{"compound": "trigonal Nb-Ru compound Nb₂Ru", "space_group": "P3̄m1", "method": "DFT-PBEsol", "lowest optical phonon at the zone centre (negative if imaginary) [cm⁻¹]": 167.8}
{"compound": "Cs2SnZn2Te4", "space_group": "C2/m", "method": "PET-MAD-S 1.6 (machine-learned potential)", "lowest optical phonon at the zone centre (negative if imaginary) [cm⁻¹]": 41.12}